First-principles data

the reaction H2* + F* → HF* + H* on Si-terminated hexagonal MoSi2(10-11) was studied in r²SCAN+rVV10//rev-vdW-DF2 (remark: the same calculation in rev-vdW-DF2 missed its lab check; DFT didn't follow the whole path), where its transition-state energy relative to the separately adsorbed reactants equals 1.32 eV. A freestanding 1.88 nm (0001) film of TaN [P-6m2, #187] (13 atomic layers, both faces Ta-terminated) was studied in DFT-r2SCAN (remark: magnetic here, unlike the bulk, perhaps spuriously), where its relaxed d_1,2 (top layer = 1) equals 1.469 angstrom, its relaxed d_2,3 (top layer = 1) equals 1.416 angstrom and its relaxed d_3,4 (top layer = 1) equals 1.451 angstrom. Within ωB97M-V//ωB97X-D3(BJ), gaseous C6HF4 (SMILES Fc1[c]c(F)c(F)cc1F) (remark: not checked against measurements; a ground state's spin is unsure; spin-contaminated) is found to have an adiabatic ionization potential of 9.35 eV. Within LAK on r²SCAN geometries, an In atom (bonded to 5 O; 2.34 Å from the defect) at an O vacancy (charge +2; the missing O was bonded to 2 In and 1 Zn; nearest metals In at 2.3 Å, In at 2.6 Å, Zn at 2.8 Å, Ga at 2.9 Å and Ga at 3.4 Å) in amorphous In-Ga-Zn oxide (In:Ga:Zn = 3:2:1) (remark: such values missed their lab check, which had only other elements; a learned potential made the glass) is found to have a nuclear quadrupole interaction constant C_Q(¹¹⁵In) of 210 MHz. Within scalar-relativistic MP2, an isolated pair of neutral Zr and Ta atoms (lowest electronic state found, relative to the separate atoms) (remark: not checked against measurements) is found to have an interaction energy ΔE_int at 0.9 Å of 352.9 eV and an interaction energy ΔE_int at 1 Å of 213.5 eV. the dissociation of SnCl2(OH)2 into SnCl(OH)2 and Cl in the gas phase was studied in ωB97M-V//ωB97X-D3(BJ) (remark: not checked against measurements), where its dissociation energy at 0 K equals 3.66 eV. Within transition-state theory on HSE06-D3(BJ)//r²SCAN+rVV10, the reaction O-H* + WCl5 → O-WCl4* + HCl on a-Al2O3 slab with 7.2 surface OH per nm² (1.11 nm² cell, gas at 10 Pa) (remark: not checked against measurements; one patch of a glass that a learned potential made; the slab has a lower form; with estimated vibrations) is found to have an activation energy from the local Arrhenius slope for gaseous product desorption at 250 °C of 0.33 eV and a base-10 logarithm of the product desorption rate constant in s⁻¹ at 250 °C of 12.6. Within HSE06 ΔSCF on r²SCAN geometries, an O atom (of a hydroxyl; neighbours Ga at 1.89 Å (which has 4 O), In at 2.25 Å (6 O); H at 0.987 Å; 0.99 Å from the defect) at interstitial H (charge -1; as a hydroxyl; nearest metals Ga at 2.5 Å, Ga at 2.7 Å, In at 2.8 Å, Ga at 3.2 Å and Zn at 3.2 Å) in amorphous InGaZnO4 (remark: a learned potential made the glass; it may ionize in a larger cell; metals trap two of the electrons, and in HSE06 such forms are almost never as stable as charge +1; includes a lasting rearrangement of the glass; without the cell's charged background, about 0.2 eV higher per unit of positive charge) is found to have an O 1s core-level binding energy shift relative to the O average in the defect-free film of 1.23 eV. The C_Al defect in ordered In0.75Al0.25As [P-43m, #215] (an ordered alloy) was studied in r²SCAN+rVV10 with HSE06 band edges (remark: spin-orbit coupling matters here, and is left out; this method missed its lab check), where its (+/0) level relative to the valence band maximum equals 0.97 eV and its (+/0) level's depth below the conduction band minimum equals 0.07 eV. Within DFT-r2SCAN, polar orthorhombic (Pca21) ZrO2 with Ca on 3.12% of the cation sites and compensating vacancies on 1.56% of the O sites ((001) film at -1% biaxial strain, one quasi-random Zr31CaO63 cell, lowest unconstrained path found for polarization reversal in 32 formula units) (remark: not checked against measurements) is found to have a ferroelectric switching barrier of 27.8 meV per formula unit. e + BH2(NH2) → NH2 + BH2+ + 2e (dissociative ionization, gas phase) was studied in PBE0-D3(BJ)//ωB97X-D3(BJ) (remark: not checked against measurements), where its thermodynamic energy threshold E_thr at 0 K equals 14.38 eV. Gd-doped wurtzite Al0.67Sc0.33N with Gd on 8.33% of cation sites (stress-free, one quasi-random Al28Sc16Gd4N48 cell) was studied in DFT-HSE06, where its basal-plane static dielectric constant at fixed strain equals 9.98 and its static dielectric constant along c at fixed strain equals 13.73. Within scalar-relativistic r²SCAN, an isolated pair of neutral Tc and Cs atoms (lowest electronic state found, spin-unrestricted) is found to have a Nα − Nβ at R = 0.35 Å of 2, a Nα − Nβ at R = 0.4 Å of 2, a Nα − Nβ at R = 0.45 Å of 2, a Nα − Nβ at R = 0.6 Å of 2, a Nα − Nβ at R = 0.7 Å of 4 and a Nα − Nβ at R = 0.8 Å of 0.00. Within DFT (LDA), anatase TiO2 with 1 Pb for Ti and 1 O vacancy in 16 formula units (lowest arrangement found, stress-free, space group Pm, the ideal anatase cell's axes a ≤ b, single domain at 0 K and fixed strain) (remark: the same calculation in r2SCAN+rVV10 missed its lab check; functionals disagree over twofold along one direction) is found to have an orientationally averaged static dielectric constant of 46.5, a static dielectric constant ε0 in the a direction of 41.8, a b-axis static dielectric constant of 71.7 and a c-axis static κ of 26.1. An O atom (neighbours Ga at 2.02 Å (which has 5 O), Zn at 2.05 Å (4 O), In at 2.14 Å (6 O), Zn at 2.15 Å (5 O); 2.64 Å from the defect) at interstitial H (charge 0; as H on metal; nearest metals Zn at 1.8 Å, Ga at 2.2 Å, In at 3.2 Å, In at 3.3 Å and Ga at 3.3 Å) in amorphous In-Ga-Zn oxide (In:Ga:Zn = 1:2:1) was studied in HSE06 on r²SCAN geometries (remark: a learned potential made the glass; the structure isn't a minimum in HSE06; this form is never the stable one in HSE06), where its isotropic ¹⁷O hyperfine constant a_iso equals -14.7 MHz, its oxygen-17 principal hyperfine parameter A of smallest magnitude equals -3.3 MHz, its intermediate-magnitude principal component of the oxygen-17 hyperfine interaction equals -3.5 MHz and its largest-magnitude principal value of the ¹⁷O hyperfine tensor equals -37.2 MHz. Within rev-vdW-DF2, the band of the Hf-O stretch of OH bonded to Hf (mixed with the motion of the slab's own bonds; the highest in wavenumber of 3 such; one mode per cell) at the reacting site before the step Hf-O-H* + SiCl4 → Hf-O-SiCl3* + HCl (earlier: HfCl4 binds at O-H and loses Cl as HCl, then H2O replaces the grafted group's Cl with OH, releasing HCl (three times)) on α-cristobalite SiO2(101) with 4.9 single silanols per nm² (1.6 nm² cell) (remark: such values missed their lab check in r2SCAN+rVV10; less sure, as it couples to atoms that were held) is found to have a harmonic vibrational frequency of 685 cm^-1. Within DLPNO-CCSD(T)/CBS//B3LYP-D4 plus ωB97M-V/SMD solvation, the aqueous cleavage of the Si-Cl bond of SiCl3-Cl by water (helped by HF) (3 further explicit waters, etchant at 1 mol/L, associative path) (remark: this method missed its lab check) is found to have a maximum Gibbs energy rise from the reactants or any minimum to a later transition state at 25 °C of 68.9 kJ/mol and a base-10 logarithm of the per-bond Eyring rate in s⁻¹ at 25 °C and an etchant concentration of 1 mol L⁻¹ of 0.7. Within r²SCAN with HSE06 band edges + a hydrogenic model with r²SCAN's band mass, the Cu_i defect in B4 ZnO (remark: a lower state may be missing; less sure for a partly filled d or f shell; the host's gap may be too narrow) is found to have a (+/0) level relative to the valence band maximum of 2.51 eV and a (+/0) level's depth below the conduction band minimum of 0.03 eV. *MoOCl2 → *MoOCl + *Cl over Mo(111) was studied in rev-vdW-DF2 (remark: this method missed its lab check), where its activation energy from the adsorbed reactant equals 0.28 eV. Substitutional F (F_Al) in the off-centre configuration in Ru2Al3 [I4/mmm, #139] (the 4e Al site) was studied in DFT-PBEsol (remark: not checked against measurements), where its defect formation energy relative to the lowest-energy F site at the Ru-rich limit where a native defect becomes spontaneous equals 0.00 eV, its defect formation energy relative to the lowest-energy F site at the Al-rich limit where a native defect becomes spontaneous equals 3.36 eV and its ΔEf relative to the most stable F site (midpoint chemical potentials) equals 1.54 eV. Within LAK on r²SCAN geometries, an In atom (bonded to 5 O at 2.04 to 2.40 Å) in amorphous mixed oxide of indium, gallium and zinc in the atomic proportions 5:1:3 (defect-free, quenched sample 4) (remark: such values missed their lab check, which had only other elements; a learned potential made the glass) is found to have a nuclear quadrupole interaction constant C_Q(¹¹⁵In) of -291 MHz. The O_P defect in zinc-blende BP was studied in DD-RSH-CAM (remark: this method missed its lab check), where its (+/0) level relative to the valence band maximum equals 0.77 eV, its (+/0) level's depth below the conduction band minimum equals 1.19 eV, its (0/-) level relative to the valence band maximum equals 1.74 eV and its (0/-) level's depth below the conduction band minimum equals 0.21 eV. Within ωB97M-V//ωB97X-D3(BJ), gaseous MnOF⁻ (anion of: fluorooxomanganese) is found to have a lowest-energy spin multiplicity of 6. the third intermediate in the aqueous cleavage of the Si-O bond of Si(OSiH3)F2-OSiH3 (a cluster model of SiO2) by acid hydrolysis with H3O⁺ (3 further explicit waters, etchant at 1 mol/L, associative path; at this point: adduct) was studied in B3LYP-D4/C-PCM, where its Si–O distance to the leaving group equals 1.634 angstrom.